Computed values

When zinc-blende MgSe [F-43m] is calculated with r²SCAN, the largest longitudinal piezoelectric stress coefficient is 0.25 C/m², the largest longitudinal piezoelectric strain coefficient is 4.8 pC/N, the largest longitudinal piezoelectric voltage coefficient is 79.4 mV m/N, the largest piezoelectric shear coefficient is 8.4 pC/N, the hydrostatic piezoelectric coefficient is 0.0 pC/N and the largest coupling of a longitudinal thickness vibration is 1.3 %. When half-Heusler ZrPdPb [F-43m, no. 216] is calculated with r²SCAN, the largest longitudinal piezoelectric stress coefficient is 0.04 C/m², the largest longitudinal piezoelectric strain coefficient is 0.4 pC/N, the largest longitudinal piezoelectric voltage coefficient is 1.7 mV m/N, the largest piezoelectric shear coefficient is 0.6 pC/N, the hydrostatic piezoelectric coefficient is 0.0 pC/N and the largest coupling of a longitudinal thickness vibration is 0.0 %.